r2SCAN+rVV10 gives amorphous As30Ge24Te26S20 (remark: a learned potential made the glass; this method failed its lab check; its conductivities tend to be low) a κAF(600 K) of 0.154 W/(m K). r2SCAN with HSE06's shift predicts that amorphous 54.2HfO2–32.8ZrO2–13La2O3 (mol%) (remark: a learned potential made the glass) has a calculated Tauc gap of 5.227 eV and a refractive index n at λ = 633 nm of 2.101. r2SCAN+rVV10 predicts that amorphous 52.7In2O3–47.3ZnO (mol%) (remark: a learned potential made the glass) has a density d of 6.63 g/cm3. r2SCAN gives amorphous N50Ta36Si14 (remark: a learned potential made the glass) a density d of 9.98 g/cm3. r2SCAN+rVV10 predicts that amorphous Si34Se66 (remark: a learned potential made the glass) has an electronic dielectric constant of 4.57 and a zero-frequency dielectric constant of 6.02. r2SCAN+rVV10 gives amorphous 81ZnO–19In2O3 (mol%) (remark: a learned potential made the glass) a cv (harmonic, 500 K) of 0.496 J/g·K and a cv (harmonic, 600 K) of 0.509 J/g·K. r2SCAN+rVV10 gives amorphous 81.8In2O3–18.2ZnO (mol%) (remark: a learned potential made the glass) a density d of 6.67 g/cm3. r2SCAN predicts that amorphous Al67Si33 oxide (remark: a learned potential made the glass) has a per-atom formation energy of -3.039 eV atom⁻¹. r2SCAN+rVV10 predicts that amorphous Ga26Ge25Se49 (remark: a learned potential made the glass; this method failed its lab check; its conductivities tend to be low) has a κAF(600 K) of 0.247 W/(m K). r2SCAN with HSE06's shift predicts that amorphous 71SiO2–29ZnO (mol%) (remark: a learned potential made the glass) has a calculated Tauc gap of 4.764 eV and a refractive index n at λ = 633 nm of 1.547. r2SCAN predicts that amorphous Zr67W28Ir5 (remark: a learned potential made the glass; some cells are partly ordered; not converged) has an absolute thermoelectric power at room temperature of 2.7 μV K⁻¹. r2SCAN+rVV10 predicts that amorphous As31Se52Te17 (remark: a learned potential made the glass; this method failed its lab check; its conductivities tend to be low) has a κAF(600 K) of 0.143 W/(m K). r2SCAN+rVV10 predicts that amorphous 73.4SnO2–14.6Al2O3–12In2O3 (mol%) (remark: a learned potential made the glass; this method failed its lab check; its conductivities tend to be low) has a κAF(600 K) of 0.973 W/(m K). r2SCAN predicts that amorphous W50N30Si20 (remark: a learned potential made the glass; this method failed its lab check) has a total thermal conductivity (300 K) of 2.98 W/(m K), a κel(300 K) of 2.54 W/(m K) and a lattice thermal conductivity at room temperature of 0.44 W/(m K). HSE06 gives H at an interstitial site in amorphous Si33.33O66.67 (remark: this method missed its lab check; a learned potential made the glass; HSE06 spreads holes too much in silica; often inside a band) a standard deviation of the vertical 0 → +1 trap level above the valence band edge, taken over sites of 0.97 eV. r2SCAN+rVV10 predicts that amorphous Ge5S48Te47 (remark: a learned potential made the glass) has a cv (harmonic, 100 K) of 0.214 J/g·K, a cv (harmonic, 150 K) of 0.253 J/g·K, a cv (harmonic, 200 K) of 0.275 J/g·K, a cv (harmonic, 250 K) of 0.287 J/g·K, a cv (harmonic, 300 K) of 0.295 J/g·K and a cv (harmonic, 400 K) of 0.303 J/g·K. r2SCAN gives amorphous 26.6Al2O3–44.3BaO–29.1SiO2 (mol%) (remark: a learned potential made the glass) a zero-frequency dielectric constant of 10.540. r2SCAN+rVV10 gives amorphous La60Zr40 oxynitride with 10% N (remark: a learned potential made the glass; this method failed its lab check; its conductivities tend to be low) a κAF(600 K) of 0.872 W/(m K). r2SCAN+rVV10 predicts that amorphous SiO1.381N0.413 (remark: a learned potential made the glass; the cells have voids; this method failed its lab check; its conductivities tend to be low) has an AF thermal conductivity at room temperature of 1.00 W/(m K) and a heat diffusivity at room temperature of 0.562 mm²/s. r2SCAN+rVV10 predicts that amorphous 57.1SiO2–21.4Al2O3–21.4P2O5 (mol%) (remark: a learned potential made the glass) has a cv (harmonic, 500 K) of 0.969 J/g·K and a cv (harmonic, 600 K) of 1.03 J/g·K. r2SCAN+rVV10 gives amorphous Sb32As28S40 (remark: a learned potential made the glass) a cv (harmonic, 100 K) of 0.221 J/g·K, a cv (harmonic, 150 K) of 0.272 J/g·K, a cv (harmonic, 200 K) of 0.298 J/g·K, a cv (harmonic, 250 K) of 0.312 J/g·K, a cv (harmonic, 300 K) of 0.321 J/g·K and a cv (harmonic, 400 K) of 0.330 J/g·K. r2SCAN+rVV10 predicts that amorphous Nb71Te29 oxide (remark: a learned potential made the glass) has an electronic dielectric constant of 4.52 and a zero-frequency dielectric constant of 27.1. r2SCAN+rVV10 predicts that amorphous 38.2SiO2–34.4SnO2–14.6Ga2O3–12.7In2O3 (mol%) (remark: a learned potential made the glass) has an electronic dielectric constant of 3.48 and a zero-frequency dielectric constant of 11.3. r2SCAN with HSE06's shift gives amorphous 77.3ZrO2–16Bi2O3–3.7Nb2O5–3.1Ta2O5 (mol%) (remark: a learned potential made the glass) a calculated Tauc gap of 4.024 eV and a refractive index n at λ = 633 nm of 2.275.